Calculated properties

When monoclinic Al2TeS4 (C2/m, no. 12) is calculated with HSE06 hybrid DFT, the calculated direct band gap is 2.34 eV.
When rhombohedral AsI3 (R-3, no. 148) is calculated with HSE06+D3, the calculated direct band gap is 2.85 eV, the mass density is 5.30 g cm⁻³ and the ΔE vs. competing phases is -75 meV per atom. Experiment gives AsI3 (R-3) a density of 4.69 g/cm³ (298 K).